Simulation summary

compound; space group; system; method; remark; result
α-cristobalite SiO2(101) with 4.9 Si-H per nm²; -; "surface O atom (bonded to 2 Si, and to Al of the adsorbate; 0.1 Å above the adsorbate-free surface's top heavy atom) beside intact adsorbed AlCl3, coverage 0.61 per nm²"; r²SCAN on r²SCAN+rVV10 geometries; -; "initial-state Bader charge of O (no core hole) -1.67 e; atoms-in-molecules (AIM) charge on O with the core vacancy present and its charge counted -0.97 e"
the aqueous cleavage of the Si-Si bond of SiF3-SiH2BH3⁻ (a cluster model of boron-doped silicon) by F⁻; -; 3 further explicit waters, etchant at 1 mol/L, associative path; r²SCAN-D4/SMD//B3LYP-D4; "this method missed its lab check; continuum solvation is poor at so high a charge"; "ΔGRC relative to isolated reactants (T = 25 °C) 36.1 kJ mol⁻¹; Gibbs free energy of the intermediate (adduct) relative to the separated reactants at 25 °C 12.8 kJ mol⁻¹; Gibbs energy of the second transition state relative to the separated reactants (Si-O forms, Si-Si breaks and H transfer, 25 °C) 107.7 kJ/mol; Gibbs free energy of the product complex relative to the separated reactants at 25 °C -108.1 kJ mol⁻¹"
single Au adatom at a triangular-microfacet step edge (B step) on the (0001) face of Ru; -; -; transition-state theory on r²SCAN+rVV10 with PBEsol's prefactor; "this method missed its lab check on barriers; the program warned about an electronic state; the slab's magnetism may be an artefact; only a scale, as the barrier is under 3 kT"; "k_terrace per path for hopping (T = 250 °C) 7.2e+10 s⁻¹; k_terrace per path for hopping (T = 400 °C) 1.3e+11 s⁻¹"
adsorbed SiH₃Cl on tetragonal WSi₂(112) (Si termination, 8.0 Cl/nm² preadsorbed); -; slab area 1.24 × 10⁻¹⁴ cm² per cell; r²SCAN+rVV10//rev-vdW-DF2; "the same calculation in rev-vdW-DF2 missed its lab check on clean surfaces; the surface itself rearranges; the layer has a lower arrangement that the search missed; may include a further rebuilding of the surface"; "energy of adsorption (negative = exothermic) -0.44 eV; adsorption energy relative to that on the clean surface (positive = destabilized) -0.09 eV"
amorphous InGaZnO4; -; "O atom (bonded to 2 In and 2 Zn; to 2 In and 1 Zn without the defect; 3.96 Å from the defect) at an O vacancy (charge +2; the missing O was bonded to 1 In, 1 Ga and 2 Zn; nearest metals Zn at 2.2 Å, Zn at 2.4 Å, Ga at 2.5 Å, In at 2.6 Å and Ga at 3.5 Å)"; DFT-r2SCAN; "not checked against measurements; a learned potential made the glass; without the cell's charged background, about 0.2 eV higher per unit of positive charge; with the core hole its sign may differ"; "O 1s BE shift (initial state only) vs. mean O BE of the defect-free film 0.71 eV; initial-state ΔBE(O 1s) vs. the same atom without the defect 0.35 eV"
amorphous In2O3; -; "In atom (bonded to 5 O; 3.60 Å from the defect) at an O vacancy (charge +2; the missing O was bonded to 4 In; nearest metals In at 2.2 Å, In at 2.6 Å, In at 2.7 Å, In at 2.8 Å and In at 3.6 Å)"; HSE06 on r²SCAN geometries; "such values missed their lab check, which had only other elements; a learned potential made the glass; includes a lasting rearrangement of the glass"; C_Q(¹¹⁵In) -220 MHz
Si(110) surface with each topmost Si atom bonded to one F atom; -; etch step (*Si)(*SiF)2SiF + Cl(g) → (*Si)(*SiF)SiClF + *SiF• (Cl• breaking the Si-Si chain bond), simulation box with 1.25 nm² in-plane area; HSE06-D3(BJ)//r²SCAN+rVV10; "not checked against measurements; other bonds change too; without the halogen atom's spin-orbit coupling"; energy change on forming the product from the separated reactants -1.10 eV
amorphous oxide with a metal composition of In:Ga:Zn = 1:3:6; -; "O atom (bonded to 1 Ga and 3 Zn; 3.17 Å from the defect) at an O vacancy holding two H (charge +2; as one H on metal and a hydroxyl; the missing O was bonded to 4 Zn; nearest metals Zn at 1.8 Å, Zn at 2.1 Å, Zn at 2.7 Å, Zn at 2.9 Å and Ga at 3.5 Å)"; DFT-r2SCAN; "such values missed their lab check; a learned potential made the glass"; "C_Q(¹⁷O) -0.65 MHz; electric field gradient asymmetry parameter 0.87"
Cl substituting for Ni at the coincidence interface of Si-terminated NiSi2(111) with Ta-terminated WC-type TaN(0001); -; one solute atom per 0.88 nm², matched at 7:12 surface cells, rotated by 10.9°, TaN strained by -1% and -1%; RPBE; "not checked against measurements; an idealized interface, with no sites tried inside the TaN; the solute relaxes over 1 Å off that site"; E_seg at the most stable segregation site, relative to a substitutional site in bulk NiSi₂ (negative if bound) -2.42 eV
gas-phase reaction MoO2(acac)2 + SiH(NH2)3 → MoH(O)(OSi(NH2)3)(acac)2; -; "second reactant: a molecular model of a hydride on nitride; surface modeled: silicon nitride; acac: acetylacetonate"; ωB97M-V//ωB97X-D3(BJ); "not checked against measurements; a species has a lower, rearranged form"; "enthalpy of reaction at 298 K -49.3 kJ mol⁻¹; reaction free energy ΔG at 100 °C and 1 bar 28.5 kJ mol⁻¹; reaction free energy ΔG at 200 °C and 1 bar 49.9 kJ mol⁻¹; reaction free energy ΔG at 300 °C and 1 bar 71.2 kJ mol⁻¹; reaction free energy ΔG at 400 °C and 1 bar 92.4 kJ mol⁻¹"
amorphous In-Zn oxide (In:Zn = 5:1); -; "O atom (bonded to 4 In; 2.58 Å from the defect) at an O vacancy (charge +2; the missing O was bonded to 3 In; nearest metals In at 2.3 Å, In at 2.5 Å, In at 3.2 Å, In at 3.6 Å and In at 3.7 Å)"; LAK on r²SCAN geometries; "such values missed their lab check; a learned potential made the glass; includes a lasting rearrangement of the glass"; C_Q(¹⁷O) 2.49 MHz
polar Pca2₁ ZrO₂ with cation-site fractions of 3.12% Si and 3.12% Ti; -; zero external stress, single Zr₃₀SiTiO₆₄ SQS cell, concerted ferroelectric switching via tetragonal geometry; DFT-PBEsol; "not checked against measurements; the polar phase is strongly distorted"; "ferroelectric switching barrier 19.2 meV per formula unit; E_reversed − E_initial (dopants fixed in place) 4.0 meV per formula unit; ½ΔP on switching, c-axis component 42.8 μC/cm²"
monoclinic zirconium(IV) oxide; -; Hf–Al defect pair (Hf(Zr)–Al(Zr)), charge 0, spin 1/2, about C1 symmetry, nucleus: Zr with 7 O at 2.05 to 2.32 Å, 2.32 Å from the atom with the most spin; DD-PBE0 on HSE06 geometries; "a lower, rearranged state exists; the isotropic part is numerically unsure by about 3 MHz; the isotropic part lacks core polarization"; isotropic ⁹¹Zr HFCC 8.06 MHz
wurtzite gallium mononitride; -; Sn–Cd defect pair (Sn(Ga)–Cd(Ga)), charge +1, spin 1/2, about Cs symmetry, nucleus: Ga with 4 N at 1.94 to 1.95 Å, 4.35 Å from the atom with the most spin, mean of 2 alike; PBEsol on HSE06 geometries; the isotropic part lacks core polarization; "⁶⁹Ga isotropic hyperfine coupling -11.0 MHz; axial hyperfine coupling constant b of ⁶⁹Ga (with A∥ = a + 2b) 0.81 MHz"
gas-phase ligand exchange MoH2(EtCp)2 + AlH3 → MoH3(EtCp) + AlH2(EtCp); -; -; ωB97M-V//ωB97X-D3(BJ); not checked against measurements; relative enthalpy ΔH of the singlet TS in step 2 of 2 at 298 K (separated reactants as zero) 20.7 kJ mol⁻¹
Mo at the Σ3 (111)[1-10] symmetric tilt grain boundary in bcc W; -; substitutional (W replaced), solute loading 2.87 atoms per nm²; PBEsol + Landauer transport; "the same calculation in r2SCAN missed its lab check on pure metals' clean boundaries; may not be converged"; "impurity-induced excess boundary resistance (resistance × area) 0 fΩ m²; specific resistance 1.41 fΩ m²; average probability of electron reflection 56.8 %; Landauer–Büttiker conductance per unit area 0.4019 ×10¹⁵ S/m²"
initially bare ZrN(100), after adsorbing 7.2 O per nm²; -; reaction O(g) → O(surface), 0.84 nm² cell; RPBE//r²SCAN+rVV10; "not checked against measurements; a rebuilt layer, which a real surface needn't reach; the slab may be too thin"; mean energy of reaction for building up this coverage from zero -6.61 eV
TaCl₅ on amorphous HfO₂ with fluorine at 6.7 per nm²; -; non-dissociative adsorption, θ = 0.84 nm⁻²; r²SCAN+rVV10; "one small patch, and a learned potential made the glass; the surface is metastable, as it has a lower form"; "adsorption-induced deformation energy of the surface 0.78 eV; adsorbate distortion energy 0.72 eV; interaction energy between the distorted adsorbate and distorted surface -3.51 eV; ΔEc,nl on adsorption (nonlocal dispersion term) -0.61 eV; zero-point vibrational energy difference upon adsorption 0.03 eV; maximum harmonic frequency of the adsorbate 462 1/cm"
Si-O hydrolysis of SiF₃-OTi(OH)₃(aq) by H2O (Ti silicate cluster); -; associative mechanism in pure water, 3 extra explicit H2O, alternative to the lowest-energy path found; ωB97M-V/SMD//B3LYP-D4; "this method missed its lab check; the metal has fewer neighbors than in many solids, so may react far more easily than its film; the metal may hold too few waters; forms with a further bridge, which can be much lower, were left out"; Gibbs free energy barrier at 25 °C (largest rise from the reactants or any preceding minimum) 54.0 kJ mol⁻¹
ligand-exchange pathway from AlH(CH₃)₂ + SiCl(CH₃)₃ to AlH(CH₃)Cl + Si(CH₃)₄ in the gas phase; -; -; ωB97X-D3(BJ); -; "entropy of the singlet transition state relative to the separated reactants at 298 K and 1 bar -188.6 J/(mol K); ZPE contribution to ΔH‡ relative to the separated reactants on the singlet surface 9.4 kJ mol⁻¹"
reaction Ru(CH3NC(CH3)NCH2)(Me-amd)(CO)2* → Ru(Me-amd)(CO)2* + CH3NC(CH3)NCH2* on Al/Ru-terminated RuAl(110); -; Me-amd: N,N'-dimethylacetamidinate; optB88-vdW//rev-vdW-DF2; "the same calculation in rev-vdW-DF2 missed its lab check; the barrier may be far too high, as the path may not begin at the reactant's lowest pose"; intrinsic activation energy of the surface step, from the adsorbed reactant 0.81 eV
hydroxylated rutile SnO2(110), with 4.7 terminal OH and 4.7 bridging OH per nm²; -; ordered monolayer of the silanetriol C10H7F17O3Si (O-H* + R-Si(OH)3 → O-Si(OH)2R* + H2O, R = 1H,1H,2H,2H-perfluorodecyl); r²SCAN+rVV10 on rev-vdW-DF2 geometries; "not checked against measurements; sensitive to the slab's thickness; the silanes aren't cross-linked; a small difference, which magnifies errors"; incremental reaction energy per added molecule (2.33 → 3.11 nm⁻², negative if exothermic) -1.3 eV
interstitial H near the SiO₂/Si(111) interface; -; 2.0 Å deep in the amorphous SiO₂ measured from interface #1, number of bonds: 1 to O for charge +1 e, 1 to Si for charge -1 e; DFT-HSE06; "one site in one model; its rebonding leaves an atom further out short of a bond; the defect moves or rebonds away from this site; its depth differs with its charge; this method missed its lab check"; "defect level (0/-1) above EV of silicon 0.97 eV; EC − Et (0/-1, Si) 0.16 eV; thermodynamic transition level ε(0/-1) relative to the valence band maximum of amorphous SiO₂ 4.49 eV; CTL (0/-1) depth below the a-SiO₂ CBM 2.98 eV"
amorphous Ga-Zn oxide (Ga:Zn = 1:5); -; "Ga atom (bonded to 4 O; 3.60 Å from the defect) at an O vacancy holding one H (charge +1; as H on metal; the missing O was bonded to 2 Ga and 1 Zn; nearest metals Ga at 1.7 Å, Zn at 2.0 Å, Ga at 2.9 Å, Zn at 3.1 Å and Ga at 3.4 Å)"; DFT-r2SCAN; "not checked against measurements; a learned potential made the glass; without the cell's charged background, about 0.2 eV higher per unit of positive charge; with the core hole its sign may differ"; "Ga 1s BE shift (initial state only) vs. mean Ga BE of the defect-free film 0.27 eV; initial-state ΔBE(Ga 1s) vs. the same atom without the defect 0.13 eV"
the reaction Si3H8* → SiH3SiH2SiH2* + H* on Ni/Si-terminated NiSi(111) precovered with 1.9 Me-amd per nm²; -; 1.54 nm² cell, Me-amd: N,N'-dimethylacetamidinate; optB88-vdW//rev-vdW-DF2; "the same calculation in rev-vdW-DF2 missed its lab check on clean surfaces' barriers; the layer rearranges into a higher form than its reference, and a lower one may exist; the search may have missed a lower arrangement of the layer; the saddle is mainly another motion than the bond's breaking; a reactant or product has no intact minimum"; TS energy vs. gas-phase reactant -0.31 eV
La-doped antipolar orthorhombic Pbca ZrO₂ with 6.25% La on the cation sites and 1.56% charge-compensating O vacancies on the O sites; -; Zr₃₀La₂O₆₃ SQS supercell, one configuration, matched to the polar phase's (001) plane at +1% biaxial strain, own lowest-energy orientation; r²SCAN+rVV10; -; "cell volume normalized per cation site 34.57 Å³; mean in-plane stress (tensile positive) 2.7 GPa"
reaction RhCp(CO)2* → Rh(CO)2* + (Cp)* on Rh(211) precovered with 11.2 H per nm²; -; slab area 1.78 × 10⁻¹⁴ cm² per cell; RPBE//rev-vdW-DF2; "an adsorbate's ring lies on the surface, and has nearly left its metal; only an estimate, as no saddle converged"; intrinsic activation energy of the surface step, from the adsorbed reactant 0.45 eV
amorphous In-Ga-Zn oxide (In:Ga:Zn = 3:2:1); -; "In atom (neighbours O at 2.11, 2.20, 2.21, 2.25 and 2.40 Å; H at 1.85 Å; nearest metal Ga at 3.16 Å; 1.85 Å from the defect) at interstitial H (charge -1; as H on metal; nearest metals In at 1.8 Å, In at 1.9 Å, In at 2.7 Å, In at 3.0 Å and Zn at 3.2 Å)"; HSE06 on r²SCAN geometries; "such values missed their lab check, which had only other elements; a learned potential made the glass; usually not the lowest form at this charge"; "C_Q(¹¹⁵In) -258 MHz; electric field gradient asymmetry parameter 0.68"
clean Ge(001)-2×1; -; "reaction SiH2Cl2(g) → SiHCl2* + H* (dissociative adsorption; SiHCl2 goes to the Ge atom and H to the Ga atom) at the two atoms of one dimer (bare Ge and bare Ga), 2.56 nm² cell"; r²SCAN+rVV10; -; "TS distance between the Si and Ge atoms that become bonded 2.74 Å; TS distance between the H and Ga atoms that become bonded 1.71 Å; R(Si-H) in the transition-state geometry, bond broken 1.65 Å; lower-bound estimate of the transition structure's imaginary frequency 82 1/cm"
amorphous oxide with a metal composition of In:Ga:Zn = 3:1:1; -; "In atom (bonded to 5 O; 2.75 Å from the defect) at an O vacancy (charge +2; the missing O was bonded to 3 In and 1 Zn; nearest metals In at 2.2 Å, In at 2.4 Å, Zn at 2.7 Å, In at 2.7 Å and Zn at 2.9 Å)"; DFT-r2SCAN; "not checked against measurements; a learned potential made the glass; without the cell's charged background, about 0.2 eV higher per unit of positive charge; with the core hole its sign may differ"; "In 1s BE shift (initial state only) vs. mean In BE of the defect-free film 0.34 eV; initial-state ΔBE(In 1s) vs. the same atom without the defect 0.02 eV"
4H-SiC (P63mc) doped with magnesium to 3.0×10²¹ cm⁻³ (6.25% of the silicon sites); -; neutral impurity under periodic boundary conditions, cubic-like (k) site surrounded by 4 C, site-symmetry group 3m, cell held at the undoped r2SCAN lattice, without spin-orbit coupling; HSE06 on r²SCAN geometries; "not checked against measurements; another form is close in energy, and other methods may prefer it; one dopant per cell can't show mixed charge states"; no. of free carriers per dopant (host conduction or valence band) 0.00
BN; F-43m; C on B's site next to interstitial H, charge -1, spin 1/2, about Cs symmetry, nucleus: N with 3 B at 1.48 to 1.49 Å, 1.96 Å from the atom with the most spin; DD-PBE0 on HSE06 geometries; this charge is never the stable one; "¹⁴N isotropic hyperfine coupling constant 79.5 MHz; ¹⁴N dipolar HFCC A_dip (A∥ = A_iso + 2A_dip) 14.6 MHz; e²Qq/h (¹⁴N) -1.92 MHz; Voronoi spin population of the atom 0.255 electrons"